Simulation summary

We ran HSE06 on r2SCAN+rVV10 geometries on NbOI2-type NbOClI monolayer, Cl/I bridge-ordered, metals dimerized across Cl (PE phase, fixed FE cell) (remark: not checked against measurements) and found that its relative energy vs. the polar state is 57.35 meV per 8-atom cell.